Simulation summary

Compound; Symmetry; Case; Functional; Result
AuSrSi₃; I4mm; neutral strontium vacancy defect (Vac(Sr)); DFT-r2SCAN; net magnetic moment of the vacancy supercell relative to the pristine supercell 0.00 μ_B
InTcZr₂; Fm-3m; -; DFT-r2SCAN; V/N 19.8 Å^3/atom